Simulation summary

Ho2CN2O2 (space group P-3m1)
functional: DFT-PBEsol
largest atomic spin magnetic moment: 3.845 μ_B

Ru2PtNiAl4 (space group P4mm), Pd substituting for Ru (14-fold site), 1 in 8
functional: DFT-PBEsol
remark: doubtful
substitutional energy: -0.75 eV

gallium aluminum nitride (GaAlN$_{2}$), (010)-oriented slab, about 8 Å thick, with indium in place of the outermost gallium
functional: DFT-HSE06
computed minimum direct energy gap: 2.944 eV

UO2F2 (space group R-3m), sheet, 4 layers
functional: DFT-r2SCAN
reciprocal of the direction-averaged inverse hole effective mass: 4.939 m₀

calcium lanthanum cobalt germanide (CaLaCo$_{4}$Ge$_{4}$) (space group P4/mmm), (101) surface plane, film thickness 3.7 Å
functional: DFT-HSE06
computed bandgap: 0.00 eV

V2MoWPd8 (space group I4/mmm)
functional: DFT-PBEsol
near-Fermi-level density of states (DOS, window half-width ≈ 0.4 eV): 0.860 states/eV per atom
alloy formation enthalpy from the P4/mmm parent compounds VWPd$_{4}$ and VMoPd$_{4}$: -1.749 meV per atom

Li₂AgInCl₆ (space group R3), Hg_In defect, 1 of 4 replaced
functional: DFT-PBEsol
computed widest band gap in the vicinity of the Fermi level: 1.817 eV
computed electronic gap between occupied and empty levels: 0.000 eV

intermetallic Hf$_{3}$ZrRu$_{4}$ (space group Pmmm), neutral ruthenium vacancy defect (Vac$_{\mathrm{Ru}}$) (next to 6 Hf and 2 Zr), periodic cell with 32 atoms
functional: DFT-PBEsol
near-Fermi-level density of states (DOS, window half-width ≈ 0.4 eV): 0.326 states/eV per atom

zirconium titanium nitride (ZrTiN$_{2}$) (space group I4$_{1}$/amd), (001) surface plane, film thickness 6.6 Å
functional: DFT (LDA)
near-Fermi-level density of states (DOS, window half-width ≈ 0.2 eV): 0.455 states/eV per atom

sodium calcium lead chloride (Na$_{2}$CaPbCl$_{6}$) (space group R3), selenium on the chlorine site (Se$_{\mathrm{Cl}}$) (site 2 of 2), 1 of 18 replaced
functional: DFT-HSE06
unit-cell parameter a: 7.154 Å
lattice parameter c: 19.21 Å
mean distance between the dopant and its 4 nearest neighbours: 3.021 Å
volumetric strain based on volume per atom: 1.397 %

intermetallic Ba$_{4}$PdAu (space group C2/c)
functional: r²SCAN+rVV10
volume per atom: 46.0 Å3/atom

PbLaSbO$_{6}$ (space group P312), (11$\bar{2}$0) surface plane, film thickness 10.9 Å
functional: DFT-r2SCAN
ionisation energy: 7.09 eV

Si$_{7}$C (space group I$\bar{4}$2m), nitrogen on the carbon site (N$_{\mathrm{C}}$), 1 of 8 replaced
functional: DFT-r2SCAN
substitutional energy: 0.12 eV

PbFrCO$_{3}$F (space group P$\bar{6}$m2), (11$\bar{2}$0) surface plane, film thickness 10.8 Å
functional: DFT-PBEsol
EA: 2.06 eV

copper indium gallium telluride (Cu$_{2}$InGa$_{3}$Te$_{8}$) (space group F222)
functional: DFT-r2SCAN
ΔH$_{f}$: -0.30 eV atom⁻¹

PNO (space group Cc), sulfur on the oxygen site (S$_{\mathrm{O}}$), 1 of 12 replaced
functional: DFT-r2SCAN
unit-cell parameter a: 6.620 Å
unit-cell parameter b: 6.620 Å
lattice parameter c: 4.726 Å
mean distance between the dopant and its 2 nearest neighbours: 2.052 Å
volumetric strain based on volume per atom: 2.854 %